First-principles data

Compound  Symmetry  Method  Result  experimental value
P2NHF4  P21/c  r2SCAN+rVV10 shifted to the HSE06 gap  n(0) 1.58; ε_inf 2.50; index of refraction n for 589 nm light 1.60; Δn (long-wavelength limit) 0.091; birefringence Δn at 589 nm 0.101; V-number 41  -
Ca2TaN3  Cmc21  r2SCAN shifted to the HSE06 gap  n(0) 2.46; ε_inf 6.03; index of refraction n for 589 nm light 2.64; Δn (long-wavelength limit) 0.118; birefringence Δn at 589 nm 0.237; lowest photon energy with direct absorption coefficient α_dir ≥ 1 μm⁻¹ 2.29 eV  -
NpPbNa2O6  P21/c  r2SCAN shifted to the HSE06 gap  n(0) 2.15; ε_inf 4.64; index of refraction n for 589 nm light 2.25; Δn (long-wavelength limit) 0.006; birefringence Δn at 589 nm 0.004; V-number 16  -
C6H7N3O2  P21/c  r2SCAN+rVV10 shifted to the HSE06 gap  n(0) 2.00; ε_inf 4.00; index of refraction n for 589 nm light 2.22; Δn (long-wavelength limit) 0.488; birefringence Δn at 589 nm 0.775; V-number 4.0  -
MoVLiF6  P-31c  r2SCAN+U shifted to the HSE06 gap  n(0) 1.59; ε_inf 2.53; index of refraction n for 589 nm light 1.61; Δn (long-wavelength limit) 0.001; birefringence Δn at 589 nm 0.001; V-number 31  -
Mn4Be3Si3O12Se  P-43n  r2SCAN+U shifted to the HSE06 gap  n(0) 1.75; ε_inf 3.05; index of refraction n for 589 nm light 1.78; V-number 38; lowest photon energy with direct absorption coefficient α_dir ≥ 1 μm⁻¹ 4.66 eV; computed onset energy in excess of the band gap Eg 0.12 eV  -
C18H32Cl2N2O4  P-1  r2SCAN+rVV10 shifted to the HSE06 gap  n(0) 1.70; ε_inf 2.91; index of refraction n for 589 nm light 1.76; Δn (long-wavelength limit) 0.311; birefringence Δn at 589 nm 0.427; lowest photon energy with direct absorption coefficient α_dir ≥ 1 μm⁻¹ 3.38 eV  -
KNa3Zr2Se6  C2/m  r2SCAN+rVV10 shifted to the HSE06 gap  n(0) 2.56; ε_inf 6.53; index of refraction n for 589 nm light 2.91; Δn (long-wavelength limit) 0.139; birefringence Δn at 589 nm 0.248; lowest photon energy with direct absorption coefficient α_dir ≥ 1 μm⁻¹ 2.55 eV  -
Pu3CrCs2O12  R-3m  r2SCAN shifted to the HSE06 gap  n(0) 2.39; ε_inf 5.70; index of refraction n for 589 nm light 2.96; Δn (long-wavelength limit) 0.114; birefringence Δn at 589 nm 0.400; lowest photon energy with direct absorption coefficient α_dir ≥ 1 μm⁻¹ 2.05 eV  -
Bi2PmLi3S6  C2/m  r2SCAN shifted to the HSE06 gap  n(0) 2.79; ε_inf 7.81; index of refraction n for 589 nm light 3.06; Δn (long-wavelength limit) 0.133; birefringence Δn at 589 nm 0.182; V-number 8.4  -
C11H12O5S  P-1  r2SCAN+rVV10 shifted to the HSE06 gap  n(0) 1.72; ε_inf 2.95; index of refraction n for 589 nm light 1.75; Δn (long-wavelength limit) 0.259; birefringence Δn at 589 nm 0.296; V-number 27  -
CsRh3S5  C2/m  r2SCAN shifted to the HSE06 gap  n(0) 3.46; ε_inf 12.0; index of refraction n for 589 nm light 4.73; Δn (long-wavelength limit) 0.320; birefringence Δn at 589 nm 1.121; lowest photon energy with direct absorption coefficient α_dir ≥ 1 μm⁻¹ 1.55 eV  -
AlLi4SbO6  C2  r2SCAN shifted to the HSE06 gap  n(0) 1.75; ε_inf 3.07; index of refraction n for 589 nm light 1.77; Δn (long-wavelength limit) 0.040; birefringence Δn at 589 nm 0.042; V-number 59  -
SnTl2SeS  P21/m  r2SCAN+rVV10 shifted to the HSE06 gap  n(0) 3.51; ε_inf 12.3; index of refraction n for 589 nm light 3.97; Δn (long-wavelength limit) 0.358; birefringence Δn at 589 nm 0.399; lowest photon energy with direct absorption coefficient α_dir ≥ 1 μm⁻¹ 0.86 eV  -
Nb12Li11O36  P1  r2SCAN shifted to the HSE06 gap  n(0) 2.15; ε_inf 4.62; index of refraction n for 589 nm light 2.22; Δn (long-wavelength limit) 0.091; birefringence Δn at 589 nm 0.112; lowest photon energy with direct absorption coefficient α_dir ≥ 1 μm⁻¹ 2.82 eV  -
C22H24N4O4Zn  P-1  r2SCAN+rVV10 shifted to the HSE06 gap  n(0) 1.78; ε_inf 3.18; index of refraction n for 589 nm light 1.88; Δn (long-wavelength limit) 0.346; birefringence Δn at 589 nm 0.444; lowest photon energy with direct absorption coefficient α_dir ≥ 1 μm⁻¹ 2.45 eV  -
Ca2PbAlF9  P-1  r2SCAN+rVV10 shifted to the HSE06 gap  n(0) 1.56; ε_inf 2.43; index of refraction n for 589 nm light 1.57; Δn (long-wavelength limit) 0.018; birefringence Δn at 589 nm 0.018; V-number 65  -
cubic SnMg2  -  r2SCAN shifted to the HSE06 gap  n(0) 3.93; ε_inf 15.4; index of refraction n for 589 nm light 6.39; lowest photon energy with direct absorption coefficient α_dir ≥ 1 μm⁻¹ 2.05 eV; computed onset energy in excess of the band gap Eg 1.85 eV; lowest photon energy with direct absorption coefficient α_dir ≥ 10 μm⁻¹ 2.05 eV  refractive index 3.94, electronic permittivity 15.5
Li12Na2KCsSi4O16  I4/m  r2SCAN shifted to the HSE06 gap  n(0) 1.60; ε_inf 2.57; index of refraction n for 589 nm light 1.62; Δn (long-wavelength limit) 0.010; birefringence Δn at 589 nm 0.011; V-number 66  -
SnAg2Se3  Fdd2  r2SCAN+rVV10 shifted to the HSE06 gap  n(0) 2.92; ε_inf 8.54; index of refraction n for 589 nm light 3.58; Δn (long-wavelength limit) 0.104; birefringence Δn at 589 nm 0.189; lowest photon energy with direct absorption coefficient α_dir ≥ 1 μm⁻¹ 1.39 eV  -
Zr2Ra3S7  I4/mmm  r2SCAN+rVV10 shifted to the HSE06 gap  n(0) 2.61; ε_inf 6.83; index of refraction n for 589 nm light 3.06; Δn (long-wavelength limit) 0.028; birefringence Δn at 589 nm 0.131; lowest photon energy with direct absorption coefficient α_dir ≥ 1 μm⁻¹ 1.65 eV  -
NbULiO6  P21/c  r2SCAN shifted to the HSE06 gap  n(0) 2.04; ε_inf 4.16; index of refraction n for 589 nm light 2.10; Δn (long-wavelength limit) 0.043; birefringence Δn at 589 nm 0.013; V-number 23  -
AgMnI3O9  P-1  r2SCAN+rVV10 shifted to the HSE06 gap  n(0) 2.09; ε_inf 4.36; index of refraction n for 589 nm light 2.16; Δn (long-wavelength limit) 0.099; birefringence Δn at 589 nm 0.102; V-number 19  -
PaPuO4  I41/amd  r2SCAN shifted to the HSE06 gap  n(0) 2.73; ε_inf 7.46; index of refraction n for 589 nm light 3.10; Δn (long-wavelength limit) 0.124; birefringence Δn at 589 nm 0.701; lowest photon energy with direct absorption coefficient α_dir ≥ 1 μm⁻¹ 1.64 eV  -
PuAcTl2S4  P2/m  r2SCAN+rVV10 shifted to the HSE06 gap  n(0) 2.40; ε_inf 5.74; index of refraction n for 589 nm light 2.52; Δn (long-wavelength limit) 0.055; birefringence Δn at 589 nm 0.098; lowest photon energy with direct absorption coefficient α_dir ≥ 1 μm⁻¹ 2.76 eV  -
ZrNiF6  Fm-3m  r2SCAN+U shifted to the HSE06 gap  n(0) 1.46; ε_inf 2.13; index of refraction n for 589 nm light 1.47; V-number 63; lowest photon energy with direct absorption coefficient α_dir ≥ 1 μm⁻¹ 7.16 eV; computed onset energy in excess of the band gap Eg 0.54 eV  -
PuAg2NaCl6  R-3  r2SCAN+rVV10 shifted to the HSE06 gap  n(0) 1.76; ε_inf 3.09; index of refraction n for 589 nm light 1.78; Δn (long-wavelength limit) 0.029; birefringence Δn at 589 nm 0.033; V-number 43  -
Y2BaS4  Pnma  r2SCAN+rVV10 shifted to the HSE06 gap  n(0) 2.33; ε_inf 5.43; index of refraction n for 589 nm light 2.45; Δn (long-wavelength limit) 0.044; birefringence Δn at 589 nm 0.055; lowest photon energy with direct absorption coefficient α_dir ≥ 1 μm⁻¹ 3.44 eV  -
HgLi3Na3Cl8  R-3m  r2SCAN shifted to the HSE06 gap  n(0) 1.72; ε_inf 2.96; index of refraction n for 589 nm light 1.75; Δn (long-wavelength limit) 0.015; birefringence Δn at 589 nm 0.017; V-number 35  -
CuGdSrTeSe2  Cmcm  r2SCAN+rVV10 shifted to the HSE06 gap  n(0) 2.64; ε_inf 6.99; index of refraction n for 589 nm light 2.94; Δn (long-wavelength limit) 0.122; birefringence Δn at 589 nm 0.185; lowest photon energy with direct absorption coefficient α_dir ≥ 1 μm⁻¹ 2.36 eV  -
α-MoNiO4  C2/m  r2SCAN+U shifted to the HSE06 gap  n(0) 2.21; ε_inf 4.90; index of refraction n for 589 nm light 2.30; Δn (long-wavelength limit) 0.014; birefringence Δn at 589 nm 0.017; V-number 20  -
BaCrSe2F  P21/m  r2SCAN shifted to the HSE06 gap  n(0) 2.51; ε_inf 6.28; index of refraction n for 589 nm light 2.97; Δn (long-wavelength limit) 0.513; birefringence Δn at 589 nm 1.043; lowest photon energy with direct absorption coefficient α_dir ≥ 1 μm⁻¹ 2.21 eV  -